Simulation summary

compound; space group; system; theory; remark; volume [Å³ per atom]
orthorhombic Cu2S2Se2SiZn; No. 42; -; DFT-r2SCAN; -; 19.4
monoclinic copper aluminum telluride; No. 6; at 1.5 GPa; PET-OMAD-S+D3(BJ) (machine-learned potential); doubtful; 22.2
monoclinic AgAlO3SZn2; No. 8; -; r²SCAN+D4; -; 13.7
chalcopyrite magnesium germanium diphosphide; -; +2.4% uniaxial strain along [001]; r²SCAN+D3(BJ); -; 21.9